formula  symmetry  method  result
NiCu4Sn  Pmmn  r2SCAN meta-GGA  resistivity times mean free path along worst axis 10.2 ×10⁻¹⁶ Ω m²
Ni5Zn  Cmmm  r2SCAN meta-GGA  states at the Fermi level per eV per atom of its element (Ni 3d) 1.02; states at the Fermi level per eV per atom of its element (Zn 3d) 0.020
LaZnGa6  P4/mmm  r2SCAN meta-GGA  states at the Fermi level 0.29 per eV per atom
WTeS  F-43m  r2SCAN meta-GGA  quadrupole coupling size (S) 6.83 MHz; highest NQR line (S) 3.41 MHz
SrRuO3  P21/m  r2SCAN meta-GGA  mean electron effective mass 8.60 electron masses
Pt2Ag2B  P4/mbm  r2SCAN meta-GGA  calculated band gap 0.00 eV
PbUBr6  C2/c  r2SCAN+rVV10  electrons per atom (filled shells, Br 4p) 5.2; band centre from the valence band top (filled shells, Br 4p) -2.48 eV
SrRuIrGe2  I-4m2  r2SCAN meta-GGA  colour CIELAB (L*) 71; colour CIELAB (a*) 4; colour CIELAB (b*) 3; colour CIELAB (C*) 5
Pr3Au3Sb4  I-43d  r2SCAN+rVV10  mean electron effective mass 0.28 electron masses
Ag5CuF6  P-1  r2SCAN meta-GGA  states at the Fermi level 0.20 per eV per atom
AgSn2Te3  Immm  r2SCAN+rVV10  bulk modulus 54 GPa
RbCoZrS3  P2_1/m  r2SCAN meta-GGA  field gradient Vzz (Rb) -4.41 ×10²¹ V/m²; field gradient's asymmetry (Rb) 0.66; quadrupole coupling size (Rb) 14.2 MHz; highest NQR line (Rb) 7.62 MHz; field gradient Vzz (Co) 1.96 ×10²¹ V/m²; field gradient's asymmetry (Co) 0.37